Simulation summary

Pb3ZrTi2O9 (Cmmm) by SevenNet-0 (machine-learned potential) → atomic volume 13 Å^3/atom
AgNiSi2O6 (#15) by PBE+U → heat of formation -2.2 eV per atom
CrFeCl3Br3 (#146) by LDA → electron effective mass 2.71 m_0
MnAs2O6 (#162), uniaxial strain ∥ [11-20]: -2.4% by r2SCAN+rVV10 → net magnetic moment μ 0.6 μB/atom
W3Al (#223) by PBEsol → DOS near EF (about ±0.2 eV) 0.413 states/eV per atom, G_VRH 152.1 GPa, E_VRH 383.7 GPa, elastic stiffness coefficient c11 537.6 GPa, elastic stiffness coefficient c12 134.0 GPa, elastic stiffness coefficient c44 125.7 GPa
Sc3Mn2OsSi3 (Amm2) by PBE → heat of formation -0.7 eV per atom
ZnSnS2 (#74) by rev-vdW-DF2 → heat of formation -0.4 eV per atom
K2LiFeF6 (#164) by PBE → largest local spin magnetic moment μ_spin 3.897 μB